DFT results

PBEsol predicts that orthorhombic ordered HgSe0.4Te0.6 (Immm) has an average DOS within approximately ±0.2 eV of the Fermi level of 0.547 states/eV per atom.